Calculations on Pca2₁ Hf0.5Zr0.5O2 with In on 3.12% and Ta on 3.12% of the cation sites (σ = 0, Hf15Zr15InTaO64 SQS (one configuration), homogeneous P reversal through Pbcm, O anions traversing the metal planes) with r2SCAN+rVV10 (remark: this method missed its lab check; real films switch at far lower fields) yield a homogeneous-switching coercive field from the path's steepest slope, forward of 15.7 MV/cm and a backward-switching intrinsic E_c, from the steepest gradient of the energy–polarization path of 15.7 MV/cm.

Calculations on Hf0.5Zr0.5O2 in space group Pca2₁ (No. 29) (-2% biaxially strained (111) film, disorder represented by a single Hf16Zr16O64 SQS, concerted polarization flip along the tetragonal pathway) with r2SCAN (remark: the same calculation in r2SCAN+rVV10 missed its lab check; real films switch at far lower fields) yield a homogeneous-switching coercive field from the path's steepest slope, forward of 10.6 MV/cm and a backward-switching intrinsic E_c, from the steepest gradient of the energy–polarization path of 11.3 MV/cm.

Calculations on polar orthorhombic (Pca21) HfO2 with Y on 6.25% of the cation sites and Ta on 6.25% of the cation sites (stress-free, one quasi-random Hf28Y2Ta2O64 cell, uniform polarization reversal with oxygen crossing the cation planes, through Pbcm) with r2SCAN (remark: the same calculation in r2SCAN+rVV10 missed its lab check; real films switch at far lower fields) yield a homogeneous-switching coercive field from the path's steepest slope, forward of 18.7 MV/cm and a backward-switching intrinsic E_c, from the steepest gradient of the energy–polarization path of 18.6 MV/cm.

With PBEsol, we obtain for polar orthorhombic (Pca21) ZrO2 with Ta on 12.5% of the cation sites and compensating vacancies on 3.12% of the cation sites (stress-free, one quasi-random Zr27Ta4O64 cell, uniform polarization reversal with oxygen crossing the cation planes, through Pbcm) (remark: the same calculation in r2SCAN+rVV10 missed its lab check; real films switch at far lower fields) a homogeneous-switching coercive field from the path's steepest slope, forward of 16.0 MV/cm and a backward-switching intrinsic E_c, from the steepest gradient of the energy–polarization path of 16.6 MV/cm.

Calculations on Ca-substituted polar orthorhombic ZrO2 with Ca on 6.25% of cation sites and 3.12% of the O sites vacant to compensate it (unstressed, a single quasi-random Zr30Ca2O62 supercell, uniform P reversal in which polar and spacer layers trade places) with PBEsol (remark: the same calculation in r2SCAN+rVV10 missed its lab check; the polar phase is strongly distorted; includes an atom's hop to another site; real films switch at far lower fields) yield a homogeneous-switching coercive field from the path's steepest slope, forward of 8.6 MV/cm and a backward-switching intrinsic E_c, from the steepest gradient of the energy–polarization path of 5.2 MV/cm.

With PBEsol, we obtain for Ba-substituted polar orthorhombic ZrO2 with Ba on 3.12% of cation sites and 1.56% of the O sites vacant to compensate it ((001) film, +1% biaxial strain, Zr31BaO63 SQS cell, homogeneous polarization switching with polar and spacer layers interchanged) (remark: the same calculation in r2SCAN+rVV10 missed its lab check; real films switch at far lower fields) a homogeneous-switching coercive field from the path's steepest slope, forward of 15.9 MV/cm and a backward-switching intrinsic E_c, from the steepest gradient of the energy–polarization path of 11.4 MV/cm.

Calculations on Pca2₁ ZrO2 with Gd on 3.12% and Ta on 3.12% of the cation sites (zero stress, single Zr30GdTaO64 SQS, homogeneous polarization switching via the tetragonal phase) with PBEsol (remark: the same calculation in r2SCAN+rVV10 missed its lab check; real films switch at far lower fields) yield a homogeneous-switching coercive field from the path's steepest slope, forward of 10.5 MV/cm and a backward-switching intrinsic E_c, from the steepest gradient of the energy–polarization path of 10.2 MV/cm.

Calculations on In-doped wurtzite Al0.75Sc0.25N with In on 8.33% of cation sites (stress-free, single Al32Sc12In4N48 special quasirandom structure, collective polarization reversal through the hexagonal-BN-like intermediate) with LDA (remark: the same calculation in r2SCAN+rVV10 missed its lab check; real films switch at far lower fields) yield a homogeneous-switching coercive field from the path's steepest slope, forward of 15.9 MV/cm and a backward-switching intrinsic E_c, from the steepest gradient of the energy–polarization path of 15.2 MV/cm.